Within LDA, open-framework Si (Si24) (under an applied pressure of 4 GPa) is found to have a calculated band gap of 0.3 eV. Experimentally, Si (open-framework Si24, Cmcm) at ambient pressure has a band gap of 1.3 eV (quasidirect).

Within HSE06@PBE, K5AuPAs [P63mc] is found to have a calculated band gap of 1.3 eV.